Relaxed structures from a DFT study of a Ga dangling bond (backed by three As) near the interface of HfO2 on GaAs(110)

They can include metastable forms and reference structures, such as a clean host or a free molecule. Learned potentials proposed many of the starting structures, and made any amorphous part.

A reaction's end (As48Ga48H4Hf39O78), relaxed in r2SCAN:
217
Lattice="11.3358 0 0 0 12.0234 0 -0.0142 0.5917 27.5038" pbc="T T T"
As 7.052 0.115 -0.002
Ga 8.211 2.272 0.113
As 1.255 0.111 0.302
As 6.899 4.376 0.287
Ga 2.841 2.052 0.437
As 1.33 4.042 0.435
Ga 8.695 10.379 0.49
Ga 8.504 6.166 0.633
Ga 2.662 10.156 0.577
As 1.294 8.082 0.718
As 7.341 8.322 0.654
Ga 2.63 6.032 0.802
Ga 5.853 0.189 2.204
As 9.822 2.181 2.198
Ga 0.028 0.235 2.404
As 4.306 2.122 2.418
Ga 5.667 4.178 2.419
As 4.316 10.245 2.374
Ga 11.315 4.09 2.462
As 4.326 6.211 2.503
Ga 5.705 8.243 2.509
As 9.957 6.143 2.563
As 9.97 10.257 2.556
Ga 11.26 8.204 2.701
Ga 8.525 2.161 4.31
As 1.443 0.217 4.428
As 7.089 0.174 4.355
Ga 2.929 2.166 4.447
As 1.474 4.158 4.411
As 7.09 4.153 4.424
Ga 2.878 10.243 4.409
Ga 2.866 6.191 4.49
Ga 8.484 6.16 4.511
As 7.114 8.201 4.5
Ga 8.509 10.226 4.507
As 1.477 8.212 4.555
As 9.941 2.186 6.344
Ga 5.699 0.177 6.378
Ga 0.041 4.181 6.403
As 4.265 10.212 6.436
Ga 0.035 0.195 6.455
As 4.287 2.174 6.475
Ga 5.696 4.175 6.45
As 4.292 6.188 6.487
As 9.949 6.185 6.472
Ga 0.031 8.197 6.535
Ga 5.687 8.21 6.487
As 9.96 10.205 6.486
Ga 8.523 2.184 8.357
As 1.472 4.195 8.39
As 7.127 12.186 8.368
As 1.429 0.188 8.488
Ga 2.86 2.173 8.472
As 7.105 4.185 8.454
Ga 2.887 6.198 8.502
Ga 8.523 6.196 8.471
As 1.465 8.188 8.517
As 7.106 8.207 8.486
Ga 2.855 10.218 8.461
Ga 8.557 10.189 8.496
As 9.98 2.201 10.337
Ga 0.056 4.199 10.363
Ga 5.648 4.179 10.45
Ga 5.697 12.197 10.352
As 4.256 2.158 10.484
As 4.297 6.22 10.522
As 9.939 6.182 10.467
Ga 0.07 8.146 10.536
Ga 5.697 8.254 10.507
As 4.226 10.222 10.483
As 10.026 10.172 10.49
Ga 0.044 12.217 10.54
As 7.29 12.192 12.224
Ga 8.513 2.287 12.264
As 1.516 4.145 12.323
As 7.06 4.213 12.439
Ga 8.389 6.27 12.377
As 7.016 8.266 12.549
Ga 8.59 10.117 12.457
Ga 2.777 10.205 12.518
Ga 2.918 2.111 12.575
Ga 2.949 6.118 12.594
As 1.472 8.116 12.58
As 1.376 12.215 12.642
Ga 5.659 12.085 13.933
As 10.044 2.348 14.218
Ga 0.02 4.516 14.163
H 5.322 6.974 14.322
As 9.686 6.238 14.426
Ga 11.185 8.198 14.424
Ga 5.718 4.055 14.502
As 4.156 10.231 14.465
As 4.34 2.035 14.569
Ga 11.13 12.224 14.631
As 9.794 10.191 14.672
As 4.229 5.991 14.75
Ga 6.263 8.813 15.072
H 8.992 2.392 15.309
O 1.234 5.131 15.39
O 6.515 11.654 15.582
O 7.024 4.117 15.949
O 0.405 8.039 16.33
O 0.066 0.725 16.525
Hf 4.338 11.943 16.61
Hf 8.324 5.62 16.735
Hf 1.538 6.283 16.858
O 8.665 7.895 17.214
O 9.052 3.827 17.319
Hf 10.232 9.08 17.332
O 5.854 1.207 17.436
O 6.515 6.312 17.408
Hf 7.216 11.616 17.391
O 3.06 1.208 17.468
O 2.713 10.764 17.489
Hf 10.377 2.338 17.647
Hf 6.918 2.874 17.619
O 3.226 7.498 17.617
O 8.523 1.319 17.705
O 2.871 4.935 17.722
O 5.08 3.793 17.847
O 5.354 10.542 17.789
O 8.971 10.671 17.814
O 0.181 5.52 18.019
Hf 4.63 5.948 18.014
Hf 1.281 12.202 18.067
O 1.067 2.484 18.209
Hf 3.197 3.033 18.387
Hf 3.692 9.307 18.474
O 8.693 5.961 18.749
O 0.055 10.434 18.684
Hf 7.403 7.584 18.92
O 10.802 0.951 19.144
O 10.631 7.942 19.053
O 5.262 7.763 19.227
O 7.239 11.809 19.499
Hf 10.529 5.934 19.641
Hf 9.314 11.71 19.604
O 7.146 3.229 19.661
O 10.409 3.48 19.685
O 2.143 9.07 19.859
O 7.678 9.289 19.87
O 1.921 0.685 19.991
O 4.334 2.147 20.038
O 4.913 5.235 19.979
O 2.244 3.756 20.059
O 4.191 10.37 20.221
Hf 0.708 2.421 20.443
Hf 0.152 9.162 20.374
Hf 6.266 10.488 20.648
O 7.239 6.839 20.827
Hf 8.765 3.401 20.935
O 8.921 1.262 20.981
Hf 5.52 3.455 20.969
O 0.659 6.387 21.035
O 10.117 10.61 21.09
Hf 3.479 0.595 21.246
O 9.395 5.296 21.231
Hf 5.251 6.797 21.267
O 3.278 7.07 21.448
Hf 2.254 5.171 21.562
O 5.412 12.111 21.618
O 10.035 8.046 21.687
Hf 3.116 9.167 21.741
O 5.283 8.829 21.877
O 0.155 1.286 22.093
O 0.878 3.704 22.12
O 7.207 4.345 22.121
O 4.1 4.289 22.245
O 1.131 8.923 22.234
O 7.522 10.855 22.343
O 2.885 1.876 22.587
Hf 8.168 6.271 22.581
O 3.044 11.063 22.573
O 5.922 2.32 22.711
Hf 9.188 9.582 22.746
Hf 9.658 0.9 22.871
O 9.314 2.998 22.86
Hf 0.192 7.253 23.068
O 5.863 6.508 23.186
O 7.735 8.272 23.344
O 1.769 5.896 23.384
Hf 6.25 12.276 23.409
O 9.984 6.057 23.619
Hf 0.932 2.426 23.754
O 10.023 11.147 23.806
Hf 5.794 8.653 23.916
O 3.527 8.814 23.937
Hf 4.215 3.049 23.964
Hf 7.589 3.188 24.013
O 7.902 1.141 24.053
O 10.249 8.604 24.188
O 5.526 10.606 24.305
O 4.581 0.962 24.494
O 7.803 5.332 24.485
O 10.701 1.454 24.622
Hf 3.402 11.393 24.562
O 1.71 12.455 24.669
O 2.417 3.222 24.84
O 3.999 5.049 24.788
O 0.173 4.229 24.9
O 5.912 3.536 25.021
Hf 5.811 5.688 25.205
O 0.879 7.282 25.17
Hf 2.026 5.259 25.294
O 0.959 9.883 25.328
Hf 9.806 5.094 25.381
Hf 11.297 11.678 25.405
O 5.679 7.628 25.569
Hf 2.55 8.542 25.667
O 8.807 3.376 25.785
Hf 10.731 8.581 26.092
O 3.417 10.317 26.312
O 3.112 6.774 26.423
O 9.739 6.789 26.57
O 10.01 10.436 26.607
H 3.884 2.626 26.788
H 6.423 8.888 26.964

A reaction's end (As48Ga48H4Hf39O78), relaxed in r2SCAN:
217
Lattice="11.3358 0 0 0 12.0234 0 -0.0142 0.5917 27.5038" pbc="T T T"
Ga 8.209 2.272 0.11
As 1.25 0.109 0.303
As 6.896 4.374 0.286
Ga 2.833 2.051 0.436
As 1.322 4.042 0.433
Ga 8.692 10.378 0.485
Ga 8.499 6.165 0.629
Ga 2.658 10.155 0.576
As 1.29 8.081 0.718
As 7.336 8.322 0.652
Ga 2.624 6.03 0.8
Ga 5.846 0.188 2.201
As 9.815 2.179 2.197
Ga 0.019 0.232 2.404
As 4.298 2.121 2.417
Ga 5.66 4.176 2.416
As 4.31 10.243 2.373
Ga 11.308 4.088 2.461
As 4.319 6.209 2.503
Ga 5.699 8.241 2.505
As 9.949 6.141 2.562
As 9.961 10.253 2.557
Ga 11.253 8.201 2.699
Ga 8.515 2.159 4.307
As 1.433 0.214 4.428
As 7.08 0.171 4.352
Ga 2.919 2.162 4.446
As 7.079 4.15 4.423
As 1.464 4.155 4.411
Ga 2.869 10.241 4.405
Ga 2.857 6.189 4.49
Ga 8.473 6.157 4.507
As 7.104 8.198 4.498
Ga 8.498 10.223 4.507
As 1.467 8.21 4.555
As 9.928 2.183 6.341
Ga 5.69 0.175 6.375
Ga 0.029 4.176 6.4
Ga 5.683 4.171 6.448
As 4.254 10.21 6.432
Ga 0.021 0.191 6.454
As 4.274 2.17 6.477
As 4.279 6.185 6.488
As 9.937 6.181 6.468
Ga 0.017 8.195 6.532
Ga 5.673 8.207 6.48
As 9.946 10.202 6.49
Ga 8.515 2.185 8.358
As 1.459 4.189 8.387
Ga 2.836 10.214 8.449
As 7.116 12.187 8.369
As 1.41 0.183 8.491
Ga 2.846 2.167 8.475
As 7.091 4.181 8.453
Ga 2.868 6.193 8.502
Ga 8.51 6.189 8.465
As 1.448 8.185 8.515
As 7.096 8.205 8.476
Ga 8.544 10.19 8.503
As 9.975 2.205 10.338
Ga 5.676 12.193 10.346
Ga 0.063 4.201 10.372
Ga 5.631 4.179 10.445
As 4.24 2.157 10.487
As 4.263 6.21 10.528
As 9.931 6.176 10.457
Ga 0.054 8.146 10.535
Ga 5.649 8.237 10.46
As 4.202 10.22 10.472
As 9.996 10.162 10.513
Ga 0.021 12.21 10.545
As 7.275 12.188 12.213
Ga 8.495 2.28 12.255
As 1.521 4.173 12.337
As 7.03 4.195 12.442
Ga 8.385 6.217 12.364
As 7.025 8.233 12.463
Ga 8.569 10.126 12.502
Ga 2.739 10.213 12.498
Ga 2.908 2.134 12.587
As 1.456 8.117 12.574
As 1.365 12.234 12.642
Ga 2.971 6.146 12.657
Ga 5.669 12.109 13.938
As 10.014 2.337 14.208
Ga 11.321 4.496 14.155
As 9.669 6.242 14.414
Ga 11.176 8.197 14.42
As 4.154 10.233 14.416
Ga 5.692 4.166 14.528
Ga 5.648 8.251 14.517
As 4.338 2.07 14.573
Ga 11.124 12.228 14.63
As 9.791 10.194 14.684
As 4.298 6.188 14.76
H 8.96 2.393 15.294
O 1.16 5.056 15.431
O 6.49 11.691 15.596
H 6.597 8.482 15.735
O 7.023 4.135 15.956
O 0.403 8.023 16.318
O 0.081 0.727 16.517
Hf 4.369 11.941 16.62
Hf 8.328 5.626 16.737
Hf 1.562 6.261 16.828
O 8.662 7.904 17.216
O 9.066 3.832 17.31
Hf 10.241 9.076 17.331
O 6.529 6.312 17.433
Hf 7.235 11.625 17.384
O 3.083 1.201 17.476
O 5.855 1.208 17.469
O 2.733 10.763 17.481
Hf 10.39 2.342 17.645
Hf 6.925 2.879 17.62
O 3.234 7.502 17.632
O 8.531 1.323 17.691
O 2.886 4.93 17.716
O 5.375 10.524 17.777
O 8.98 10.669 17.817
O 5.092 3.795 17.852
O 0.229 5.541 18.047
Hf 4.636 5.956 18.011
Hf 1.296 12.201 18.062
O 1.081 2.478 18.206
Hf 3.21 3.033 18.386
Hf 3.705 9.308 18.478
O 8.714 5.963 18.748
O 0.07 10.431 18.677
Hf 7.421 7.584 18.931
O 10.81 0.948 19.136
O 10.631 7.949 19.056
O 5.278 7.774 19.234
O 7.249 11.807 19.492
Hf 10.546 5.942 19.644
Hf 9.324 11.707 19.605
O 7.158 3.234 19.659
O 10.419 3.475 19.678
O 2.154 9.079 19.864
O 7.697 9.29 19.887
O 1.93 0.682 19.99
O 4.345 2.15 20.043
O 4.917 5.24 19.982
O 2.255 3.756 20.057
O 4.202 10.379 20.22
Hf 0.72 2.419 20.44
Hf 0.164 9.165 20.374
Hf 6.278 10.491 20.648
O 7.25 6.832 20.83
Hf 8.778 3.403 20.933
O 8.93 1.262 20.977
Hf 5.53 3.461 20.969
O 0.67 6.395 21.043
O 10.132 10.612 21.09
Hf 3.491 0.595 21.244
O 9.409 5.294 21.233
Hf 5.259 6.804 21.265
O 3.287 7.074 21.452
Hf 2.265 5.172 21.56
O 5.424 12.112 21.619
O 10.044 8.045 21.686
Hf 3.124 9.171 21.743
O 5.291 8.835 21.88
O 0.162 1.287 22.09
O 0.887 3.705 22.116
O 7.218 4.344 22.121
O 4.107 4.287 22.246
O 1.139 8.926 22.236
O 7.535 10.861 22.343
O 2.891 1.874 22.586
Hf 8.179 6.269 22.583
O 3.055 11.065 22.575
O 5.931 2.321 22.711
Hf 9.195 9.581 22.743
Hf 9.665 0.898 22.868
O 9.322 2.996 22.858
Hf 0.201 7.253 23.067
O 5.87 6.509 23.185
O 7.742 8.272 23.342
O 1.778 5.895 23.384
Hf 6.258 12.276 23.411
O 9.993 6.057 23.622
Hf 0.94 2.425 23.751
O 10.031 11.146 23.804
Hf 5.802 8.654 23.918
O 3.533 8.817 23.94
Hf 4.222 3.048 23.963
Hf 7.596 3.188 24.011
O 7.91 1.142 24.054
O 10.254 8.604 24.186
O 5.536 10.606 24.308
O 4.588 0.963 24.495
O 7.811 5.33 24.486
O 10.709 1.454 24.619
Hf 3.41 11.393 24.564
O 1.717 12.452 24.671
O 2.423 3.22 24.839
O 4.006 5.048 24.79
O 0.18 4.226 24.896
O 5.919 3.535 25.02
Hf 5.817 5.687 25.203
O 0.883 7.28 25.171
Hf 2.032 5.257 25.292
O 0.961 9.881 25.33
Hf 9.814 5.093 25.383
Hf 11.302 11.677 25.403
O 5.685 7.626 25.569
Hf 2.553 8.542 25.667
O 8.814 3.376 25.788
Hf 10.732 8.58 26.09
O 3.419 10.318 26.314
O 3.113 6.774 26.425
O 9.738 6.79 26.57
O 10.009 10.435 26.605
H 3.879 2.624 26.79
H 6.417 8.888 26.963
As 7.034 0.707 27.499

A reaction's end (As48Ga48H4Hf39O78), relaxed in r2SCAN:
217
Lattice="11.3358 0 0 0 12.0234 0 -0.0142 0.5917 27.5038" pbc="T T T"
As 7.048 0.114 0.001
Ga 8.209 2.272 0.111
As 1.251 0.107 0.304
As 6.894 4.373 0.286
Ga 2.833 2.049 0.439
As 1.322 4.041 0.435
Ga 8.693 10.375 0.486
Ga 8.498 6.165 0.629
Ga 2.658 10.153 0.577
As 1.29 8.08 0.718
As 7.334 8.321 0.651
Ga 2.625 6.028 0.803
Ga 5.845 0.187 2.206
As 9.814 2.179 2.2
Ga 0.019 0.231 2.405
As 4.298 2.121 2.421
Ga 5.659 4.177 2.418
As 4.308 10.243 2.378
Ga 11.307 4.089 2.462
As 4.317 6.209 2.509
Ga 5.698 8.242 2.507
As 9.947 6.142 2.562
As 9.961 10.253 2.558
Ga 11.253 8.202 2.701
Ga 8.514 2.16 4.309
As 1.431 0.215 4.432
As 7.078 0.172 4.36
Ga 2.917 2.163 4.449
As 1.463 4.156 4.413
As 7.077 4.152 4.427
Ga 2.867 10.242 4.413
Ga 2.856 6.19 4.497
Ga 8.472 6.159 4.509
As 7.102 8.2 4.501
Ga 8.498 10.224 4.51
As 1.465 8.211 4.56
As 9.926 2.185 6.344
Ga 5.685 0.174 6.383
Ga 0.028 4.179 6.403
As 4.251 10.21 6.444
Ga 0.02 0.192 6.459
As 4.272 2.171 6.48
Ga 5.68 4.175 6.453
As 4.277 6.189 6.497
As 9.936 6.184 6.47
Ga 0.017 8.197 6.54
Ga 5.674 8.208 6.487
As 9.945 10.203 6.495
Ga 8.505 2.187 8.354
As 1.46 4.197 8.389
As 7.11 12.184 8.379
As 1.408 0.183 8.499
Ga 2.838 2.171 8.475
As 7.086 4.186 8.458
Ga 2.874 6.198 8.521
Ga 8.508 6.195 8.466
As 1.446 8.188 8.527
As 7.089 8.205 8.486
Ga 2.836 10.215 8.468
Ga 8.54 10.184 8.507
As 9.978 2.214 10.321
Ga 0.06 4.211 10.369
Ga 5.657 12.198 10.351
As 4.238 2.168 10.486
Ga 5.63 4.193 10.456
As 9.923 6.178 10.461
Ga 0.046 8.144 10.545
Ga 5.682 8.228 10.51
As 4.209 10.209 10.495
As 9.986 10.165 10.522
Ga 0.01 12.211 10.547
As 4.262 6.218 10.554
Ga 8.507 2.306 12.234
As 7.304 12.191 12.192
As 1.512 4.186 12.335
Ga 8.366 6.247 12.361
As 7.026 4.204 12.452
Ga 8.551 10.069 12.508
Ga 2.717 10.207 12.495
Ga 2.882 2.144 12.561
As 1.452 8.106 12.587
As 6.973 8.22 12.564
As 1.352 12.235 12.646
Ga 2.997 6.141 12.711
H 5.371 10.455 13.586
Ga 5.807 0.404 13.984
As 9.999 2.33 14.205
Ga 11.31 4.483 14.153
As 9.664 6.23 14.407
Ga 11.163 8.184 14.421
Ga 5.681 4.213 14.546
As 4.142 10.16 14.46
As 4.276 2.135 14.604
Ga 11.107 12.223 14.632
As 9.78 10.188 14.691
As 4.329 6.205 14.798
Ga 6.018 8.198 15.037
H 8.931 2.395 15.277
O 1.137 5.003 15.453
O 6.455 11.7 15.574
O 7.033 4.126 15.954
O 0.409 8.01 16.314
O 0.086 0.726 16.513
Hf 4.381 11.954 16.614
Hf 8.341 5.623 16.74
Hf 1.565 6.238 16.817
O 8.672 7.897 17.213
O 9.074 3.828 17.312
Hf 10.252 9.068 17.328
O 2.743 10.749 17.426
Hf 7.244 11.62 17.378
O 3.088 1.196 17.481
O 5.867 1.21 17.454
O 6.543 6.266 17.469
Hf 10.397 2.34 17.646
Hf 6.928 2.887 17.621
O 3.227 7.502 17.631
O 8.531 1.318 17.674
O 2.875 4.925 17.745
O 5.086 3.784 17.845
O 5.382 10.543 17.773
O 8.985 10.665 17.816
Hf 4.627 5.952 17.995
O 0.231 5.537 18.05
Hf 1.3 12.192 18.055
O 1.085 2.469 18.207
Hf 3.212 3.028 18.397
Hf 3.712 9.303 18.467
O 0.085 10.426 18.665
O 8.729 5.967 18.75
Hf 7.425 7.582 18.924
O 10.812 0.937 19.13
O 10.643 7.948 19.055
O 5.277 7.777 19.223
O 7.249 11.806 19.472
Hf 10.554 5.943 19.646
Hf 9.324 11.703 19.606
O 7.16 3.234 19.659
O 10.422 3.464 19.679
O 2.163 9.082 19.855
O 7.7 9.29 19.885
O 1.934 0.671 19.985
O 4.351 2.146 20.044
O 4.911 5.235 19.981
O 2.256 3.742 20.068
O 4.207 10.381 20.208
Hf 0.72 2.41 20.443
Hf 0.173 9.164 20.37
Hf 6.28 10.489 20.642
O 7.253 6.832 20.824
Hf 8.781 3.4 20.932
O 8.93 1.255 20.974
Hf 5.532 3.462 20.971
O 0.677 6.391 21.047
O 10.14 10.608 21.084
Hf 3.494 0.592 21.241
O 9.412 5.289 21.233
Hf 5.261 6.804 21.253
O 3.29 7.072 21.453
Hf 2.269 5.167 21.563
O 5.429 12.109 21.614
O 10.051 8.042 21.681
Hf 3.129 9.169 21.737
O 5.295 8.836 21.872
O 0.163 1.279 22.09
O 0.885 3.699 22.119
O 7.22 4.341 22.12
O 4.108 4.279 22.25
O 1.146 8.923 22.231
O 7.542 10.863 22.333
O 2.891 1.869 22.585
Hf 8.18 6.265 22.578
O 3.061 11.061 22.57
O 5.934 2.317 22.712
Hf 9.199 9.576 22.738
Hf 9.665 0.893 22.868
O 9.323 2.991 22.857
Hf 0.205 7.25 23.065
O 5.87 6.507 23.177
O 7.744 8.27 23.337
O 1.781 5.89 23.385
Hf 6.261 12.273 23.407
O 9.994 6.056 23.619
Hf 0.941 2.421 23.75
O 10.034 11.141 23.801
Hf 5.803 8.648 23.912
O 3.536 8.818 23.939
Hf 4.224 3.041 23.965
Hf 7.598 3.184 24.011
O 7.912 1.137 24.055
O 10.258 8.601 24.182
O 5.542 10.602 24.303
O 4.591 0.956 24.492
O 7.812 5.328 24.482
O 10.71 1.449 24.618
Hf 3.413 11.386 24.561
O 1.72 12.445 24.67
O 2.424 3.215 24.84
O 4.007 5.043 24.791
O 0.181 4.224 24.898
O 5.921 3.531 25.02
Hf 5.819 5.684 25.199
O 0.886 7.277 25.17
Hf 2.033 5.253 25.294
O 0.963 9.876 25.33
Hf 9.815 5.091 25.381
Hf 11.304 11.672 25.402
O 5.687 7.622 25.564
Hf 2.556 8.538 25.667
O 8.814 3.374 25.787
Hf 10.733 8.577 26.088
O 3.421 10.314 26.314
O 3.115 6.771 26.427
O 9.738 6.788 26.569
O 10.011 10.432 26.604
H 3.88 2.623 26.793
H 6.414 8.889 26.963

A reaction's end (As48Ga48H4Hf39O78), relaxed in HSE06:
217
Lattice="11.3358 0 0 0 12.0234 0 -0.0142 0.5917 27.5038" pbc="T T T"
As 7.051 0.111 0
Ga 8.211 2.269 0.109
As 1.248 0.104 0.304
As 6.9 4.371 0.286
Ga 2.833 2.044 0.437
As 1.327 4.036 0.437
Ga 8.695 10.371 0.478
Ga 8.506 6.16 0.632
Ga 2.659 10.152 0.573
As 1.291 8.076 0.721
As 7.336 8.314 0.652
Ga 2.629 6.025 0.798
Ga 5.85 0.185 2.2
As 9.813 2.176 2.194
Ga 0.016 0.229 2.404
As 4.3 2.115 2.417
Ga 5.66 4.172 2.413
As 4.31 10.242 2.373
Ga 11.31 4.084 2.462
As 4.321 6.207 2.504
Ga 5.7 8.239 2.505
As 9.954 6.137 2.565
As 9.959 10.249 2.554
Ga 11.252 8.2 2.704
Ga 8.517 2.157 4.306
As 1.432 0.212 4.427
As 7.081 0.17 4.352
Ga 2.921 2.159 4.446
As 7.079 4.147 4.422
As 1.467 4.152 4.411
Ga 2.87 10.241 4.403
Ga 2.858 6.185 4.488
Ga 8.473 6.154 4.508
As 7.106 8.196 4.498
Ga 8.499 10.221 4.508
As 1.471 8.209 4.556
As 9.929 2.183 6.34
Ga 5.691 0.174 6.376
Ga 0.03 4.175 6.4
Ga 5.685 4.17 6.448
As 4.255 10.21 6.431
Ga 0.022 0.191 6.455
As 4.275 2.168 6.478
As 4.281 6.183 6.487
As 9.939 6.18 6.467
Ga 0.019 8.193 6.531
Ga 5.674 8.206 6.479
As 9.948 10.201 6.489
Ga 8.517 2.184 8.357
As 1.461 4.189 8.386
Ga 2.837 10.215 8.449
As 7.118 12.186 8.368
As 1.41 0.182 8.493
Ga 2.847 2.166 8.476
As 7.092 4.181 8.454
Ga 2.87 6.192 8.501
Ga 8.512 6.189 8.464
As 1.45 8.185 8.514
As 7.098 8.205 8.475
Ga 8.547 10.19 8.504
As 9.978 2.207 10.336
Ga 5.678 12.192 10.346
Ga 0.066 4.202 10.372
Ga 5.631 4.18 10.446
As 4.242 2.156 10.489
As 4.265 6.211 10.527
As 9.934 6.176 10.457
Ga 0.057 8.145 10.534
Ga 5.65 8.239 10.458
As 4.202 10.222 10.473
As 10 10.161 10.512
Ga 0.023 12.211 10.547
As 7.286 12.186 12.207
Ga 8.496 2.284 12.253
As 1.527 4.174 12.335
As 7.029 4.197 12.445
Ga 8.386 6.217 12.362
As 7.026 8.234 12.46
Ga 8.575 10.122 12.502
Ga 2.74 10.214 12.499
Ga 2.91 2.133 12.587
As 1.458 8.118 12.573
As 1.364 12.236 12.645
Ga 2.974 6.147 12.655
Ga 5.683 12.104 13.934
As 10.019 2.346 14.202
Ga -0.005 4.504 14.155
As 9.674 6.247 14.409
Ga 11.183 8.202 14.423
As 4.162 10.237 14.413
Ga 5.694 4.164 14.536
Ga 5.648 8.251 14.513
As 4.349 2.062 14.564
Ga 11.125 12.238 14.633
As 9.798 10.199 14.681
As 4.297 6.188 14.757
H 8.975 2.409 15.297
O 1.155 5.06 15.44
O 6.475 11.692 15.606
H 6.607 8.472 15.731
O 7.016 4.134 15.968
O 0.402 8.029 16.318
O 0.08 0.742 16.516
Hf 4.368 11.95 16.618
Hf 8.325 5.623 16.738
Hf 1.568 6.268 16.829
O 8.659 7.9 17.215
O 9.056 3.826 17.312
Hf 10.234 9.074 17.333
O 6.531 6.309 17.44
Hf 7.226 11.621 17.39
O 3.079 1.213 17.47
O 5.858 1.206 17.474
O 2.734 10.777 17.484
Hf 10.387 2.343 17.649
Hf 6.922 2.877 17.63
O 3.237 7.504 17.636
O 8.531 1.32 17.701
O 2.893 4.933 17.712
O 5.367 10.529 17.775
O 8.972 10.665 17.816
O 5.092 3.796 17.867
Hf 4.636 5.955 18.015
O 0.242 5.562 18.06
Hf 1.297 12.217 18.062
O 1.079 2.479 18.21
Hf 3.206 3.039 18.389
Hf 3.7 9.316 18.477
O 8.72 5.963 18.741
O 0.055 10.44 18.677
Hf 7.422 7.577 18.929
O 10.816 0.954 19.133
O 10.628 7.958 19.061
O 5.276 7.764 19.233
O 7.256 11.798 19.494
Hf 10.547 5.949 19.647
Hf 9.328 11.715 19.597
O 7.154 3.23 19.667
O 10.417 3.477 19.679
O 2.15 9.094 19.866
O 7.673 9.282 19.88
O 1.935 0.695 19.989
O 4.337 2.157 20.049
O 4.908 5.242 19.991
O 2.248 3.765 20.054
O 4.208 10.369 20.218
Hf 0.718 2.425 20.438
Hf 0.159 9.176 20.375
Hf 6.277 10.489 20.653
O 7.246 6.826 20.828
Hf 8.776 3.404 20.933
O 8.938 1.263 20.977
Hf 5.525 3.466 20.974
O 0.666 6.384 21.052
O 10.119 10.614 21.085
Hf 3.491 0.602 21.247
O 9.399 5.296 21.23
Hf 5.258 6.815 21.256
O 3.287 7.076 21.454
Hf 2.266 5.17 21.569
O 5.422 12.114 21.616
O 10.053 8.058 21.684
Hf 3.119 9.172 21.744
O 5.283 8.836 21.884
O 0.162 1.295 22.087
O 0.9 3.698 22.12
O 7.215 4.337 22.12
O 1.138 8.925 22.231
O 4.104 4.278 22.253
O 7.524 10.853 22.346
O 2.891 1.871 22.597
Hf 8.169 6.264 22.583
O 3.054 11.069 22.564
O 5.926 2.322 22.717
Hf 9.194 9.583 22.743
Hf 9.668 0.906 22.87
O 9.313 2.996 22.857
Hf 0.195 7.253 23.062
O 5.872 6.515 23.179
O 7.741 8.272 23.336
O 1.776 5.902 23.385
Hf 6.256 12.277 23.408
O 9.982 6.065 23.621
Hf 0.953 2.413 23.747
O 10.026 11.15 23.799
Hf 5.803 8.654 23.914
O 7.908 1.142 24.045
Hf 4.222 3.041 23.97
Hf 7.593 3.186 24.013
O 3.528 8.848 23.95
O 10.251 8.606 24.183
O 5.537 10.608 24.306
O 4.59 0.953 24.489
O 7.807 5.324 24.481
O 10.719 1.449 24.613
Hf 3.417 11.377 24.557
O 1.718 12.434 24.671
O 2.421 3.222 24.84
O 4.003 5.043 24.792
O 0.18 4.236 24.9
O 5.918 3.541 25.018
Hf 5.813 5.686 25.195
O 0.878 7.284 25.169
Hf 2.027 5.255 25.29
O 0.952 9.874 25.34
Hf 9.812 5.094 25.377
Hf 11.303 11.671 25.4
O 5.69 7.624 25.56
Hf 2.543 8.542 25.673
O 8.812 3.38 25.789
Hf 10.729 8.576 26.086
O 3.411 10.316 26.314
O 3.104 6.773 26.421
O 9.736 6.785 26.57
O 10.007 10.432 26.6
H 3.886 2.612 26.791
H 6.423 8.852 26.96
